Simulation summary

Mg4S3O5 (R3) by BLYP → mixing energy relative to MgO2 and MgS2 in the Pa-3 structure 35.95 meV/atom